DFT results

r2SCAN meta-GGA run on RuO₄ (ruthenium oxide) (C2/c), +1.5% (100) biaxial strain, out-of-plane dimension fixed finished: CBM effective mass = 2.41 m₀
DFT-LDA run on Al₂GaP₂As (P3m1), under biaxial strain of +1.5% in the (10-10) plane finished: CBM effective mass = 0.36 m₀
GGA-PBEsol run on CTiO4 (I41/amd) finished: CBM effective mass = 5.14 m₀
r2SCAN meta-GGA run on BaSi₆N₈ (Imm2), under biaxial strain of -1% in the (100) plane finished: CBM effective mass = 1.23 m₀
PBE+D3(BJ) run on In4Se3S (P3m1), -1% uniaxial strain along [1-100] finished: CBM effective mass = 0.09 m₀
GGA-PBEsol run on MnZnO₃ (manganese zinc oxide) (R32), under biaxial strain of +3% in the (0001) plane (remark: doubtful) finished: CBM effective mass = 3.15 m₀
r2SCAN meta-GGA run on Ba₂ScNbO₆ (barium scandium niobium oxide) (P4/mmm), +3% strain applied along the [110] axis (remark: doubtful) finished: CBM effective mass = 0.48 m₀
mBJ run on Mg2CdZnS4 (P4mm) finished: CBM effective mass = 0.38 m₀
GGA-PBEsol run on Pb₂ZrSnO₆ (lead zirconium tin oxide) (P4/mmm), 8 GPa finished: CBM effective mass = 0.27 m₀
GGA-PBE run on AuAlO3 (C2/c) finished: CBM effective mass = 1.10 m₀
PBE+D2 run on Cu2GaAlO4 (P2/m), at 10 GPa finished: CBM effective mass = 0.58 m₀
TPSS run on Li₆O₂ClBr (P4/mmm) (remark: doubtful) finished: CBM effective mass = 0.43 m₀
vdW-DF-cx run on Sc₂Ge₂Se₅ (P-3m1) finished: CBM effective mass = 0.26 m₀
GGA-PBEsol run on paraelectric LiNbO3 (R-3c), at 8 GPa finished: CBM effective mass = 0.59 m₀
GGA-PBEsol run on Li₂NbBiO₆ (lithium niobium bismuth oxide) (R-3), -1.5% strain applied along the [0001] axis finished: CBM effective mass = 0.70 m₀
GGA-PBE run on TiO2 (P3121), on the lattice of SnO2 finished: CBM effective mass = 1.57 m₀; vs expt.: unstrained TiO2 (anatase, I41/amd): electron mass 1 m_e (approximate)
rev-vdW-DF2 run on MgPbZnS₃ (magnesium lead zinc sulfide) (Imm2) finished: CBM effective mass = 0.33 m₀
PBE+D3(BJ) run on AlBN₂ (P-3m1), 0.5 GPa finished: CBM effective mass = 0.81 m₀
GGA-PBE run on ordered Mg₀.₇₅Zn₀.₂₅Te (P-43m), under biaxial strain of +1% in the (111) plane finished: CBM effective mass = 0.15 m₀
GGA-PBE run on LuInGa₂O₆ (lutetium indium gallium oxide) (Cm) finished: CBM effective mass = 0.25 m₀
r2SCAN+rVV10 run on PbZrO₃ (lead zirconium oxide) (P4mm), +2% (001) biaxial strain, out-of-plane dimension fixed finished: CBM effective mass = 0.35 m₀
SCAN run on Sr₃ZrSn₂O₉ (strontium zirconium tin oxide) (Cmmm), under biaxial strain of -1% in the (010) plane finished: CBM effective mass = 0.33 m₀
DFT-LDA run on YNbO4 (P21/c), -1.5% biaxial strain in the (100) plane (remark: doubtful) finished: CBM effective mass = 0.62 m₀
LDA (VWN) run on AgScF₄ (silver scandium fluoride) (R-3m) finished: CBM effective mass = 0.62 m₀
r2SCAN meta-GGA run on ordered Sc₀.₈In₀.₂N (C2/m) finished: CBM effective mass = 0.42 m₀
r2SCAN meta-GGA run on BaSrZr₂O₆ (barium strontium zirconium oxide) (P4/mmm), +3.6% (001) biaxial strain, out-of-plane dimension fixed finished: CBM effective mass = 0.55 m₀
r2SCAN meta-GGA run on BaSrTi₂O₆ (barium strontium titanium oxide) (Amm2), using the BaSrZr₂O₆ cell parameters finished: CBM effective mass = 1.20 m₀
GGA-PBE run on Ba₂AlTaO₆ (barium aluminum tantalum oxide) (P4/mmm), shear strain of +1.8% between the [100] and [001] directions (remark: doubtful) finished: CBM effective mass = 0.43 m₀
GGA-PBE run on SnWO5 (I4mm) finished: CBM effective mass = 0.99 m₀
vdW-DF run on ZrSnS₃Se (P3m1), +1.5% uniaxial deformation along [1-100], cell otherwise fixed (remark: doubtful) finished: CBM effective mass = 0.47 m₀
mBJ run on GaCdInO₄ (gallium cadmium indium oxide) (R3m), 7.5 GPa finished: CBM effective mass = 0.33 m₀
LAK run on ordered In₀.₂Al₀.₈N (R3m), using the InGa₄N₅ cell parameters finished: CBM effective mass = 0.29 m₀